Simulation summary

With ωB97M-V/SMD//B3LYP-D4, we obtain for the aqueous oxidation of the Si-Si bond of SiH2(OH)-SiH2BH3⁻ (a cluster model of boron-doped silicon) by peracetic acid (microsolvated by 3 additional H2O, c(etchant) = 1 mol/L, oxidation in multiple steps) (remark: this method missed its lab check; the change with temperature is unreliable) an overall free-energy barrier ΔG‡ (80 °C, largest climb from the reactants or any earlier minimum) of 108.4 kJ/mol and a log10 of the reaction rate per bond in 1/s from the Eyring equation at 80 °C with 1 M etchant of -3.2.

Calculations on the reaction of HF with Si(NH$_2$)$_3$–NHSi(CH$_3$)$_3$ (model compound for SiCN) that cleaves the Si–N linkage in aqueous solution (3 added explicit waters, c(etchant) = 1 mol/L, along the associative path) with ωB97M-V/SMD//B3LYP-D4 (remark: this method missed its lab check; the change with temperature is unreliable; probably overstates the barrier, as another protonated group would leave first; ωB97M-V's Si-N barriers are far below those from measured etch rates) yield an overall free-energy barrier ΔG‡ (80 °C, largest climb from the reactants or any earlier minimum) of 55.9 kJ/mol and a log10 of the reaction rate per bond in 1/s from the Eyring equation at 80 °C with 1 M etchant of 4.6.

With ωB97M-V/SMD//B3LYP-D4, we obtain for the reaction of H$_3$O⁺(aq) with the GaAs model cluster Ga(OH)$_2$(H$_2$O)-AsH$_2$ that hydrolyzes the Ga–As bond (microsolvated by 3 additional H2O, c(etchant) = 1 mol/L, bond hydrolysis) (remark: this method missed its lab check; the change with temperature is unreliable; the metal has fewer neighbors than in many solids, so may react far more easily than its film; the metal may hold too few waters; ωB97M-V's barriers on metals are below measured ones) an overall free-energy barrier ΔG‡ (80 °C, largest climb from the reactants or any earlier minimum) of 74.6 kJ/mol, a log10 of the reaction rate per bond in 1/s from the Eyring equation at 80 °C with 1 M etchant of 1.8, an overall free-energy barrier ΔG‡ (160 °C, largest climb from the reactants or any earlier minimum) of 92.3 kJ/mol and a log10 of the reaction rate per bond in 1/s from the Eyring equation at 160 °C with 1 M etchant of 1.8.

Calculations on the wet-etch step in which HF and H$_3$O⁺ in water jointly break the Si-O bond of the SiO$_2$ cluster model Si(OSiH$_3$)F$_2$-OSiH$_3$ (3 extra explicit H2O, [preassociated etchant] = 1 M, associative mechanism) with ωB97M-V/SMD//B3LYP-D4 (remark: this method missed its lab check; the change with temperature is unreliable) yield an overall free-energy barrier ΔG‡ (80 °C, largest climb from the reactants or any earlier minimum) of 58.6 kJ/mol and a log10 of the pseudo-first-order Eyring rate constant per bond in s⁻¹ at 80 °C and 1 mol/L preassociated etchant of 4.2.

With ωB97M-V/SMD//B3LYP-D4, we obtain for the aqueous-phase reaction of OH⁻ with the hydrogen-terminated Si9 cluster of Si(100) that cleaves the SiH-Si bond under the surface dimer (3 added explicit waters, c(etchant) = 1 mol/L, along the associative path) (remark: this method missed its lab check; the change with temperature is unreliable) an overall free-energy barrier ΔG‡ (80 °C, largest climb from the reactants or any earlier minimum) of 60.4 kJ/mol and a log10 of the reaction rate per bond in 1/s from the Eyring equation at 80 °C with 1 M etchant of 3.9.

With ωB97M-V/SMD//B3LYP-D4, we obtain for the aqueous cleavage of the Si-O bond of Si(CH3)(OH)2-OH (a cluster model of a low-k organosilicate) by HF (3 further explicit waters, etchant at 1 mol/L, associative path) (remark: this method missed its lab check; the change with temperature is unreliable) an overall free-energy barrier ΔG‡ (80 °C, largest climb from the reactants or any earlier minimum) of 84.1 kJ/mol and a log10 of the reaction rate per bond in 1/s from the Eyring equation at 80 °C with 1 M etchant of 0.4.

Calculations on Si–Sn bond cleavage in Si(OH)$_3$-SnH$_3$ (a cluster model of SiGeSn) by F⁻ in aqueous solution (3 added explicit waters, c(etchant) = 1 mol/L, along the associative path) with ωB97M-V/SMD//B3LYP-D4 (remark: this method missed its lab check; the change with temperature is unreliable) yield an overall free-energy barrier ΔG‡ (80 °C, largest climb from the reactants or any earlier minimum) of 42.9 kJ/mol and a log10 of the reaction rate per bond in 1/s from the Eyring equation at 80 °C with 1 M etchant of 6.5.

With ωB97M-V/SMD//B3LYP-D4, we obtain for Si–N bond cleavage by aqueous HF$_2$⁻ in the silicon nitride cluster model Si(NH$_2$)$_3$-NHSiH$_3$ (3 added explicit waters, c(etchant) = 1 mol/L, along the associative path) (remark: this method missed its lab check; the change with temperature is unreliable; probably overstates the barrier, as another protonated group would leave first; ωB97M-V's Si-N barriers are far below those from measured etch rates) an overall free-energy barrier ΔG‡ (80 °C, largest climb from the reactants or any earlier minimum) of 65.5 kJ/mol and a log10 of the reaction rate per bond in 1/s from the Eyring equation at 80 °C with 1 M etchant of 3.2.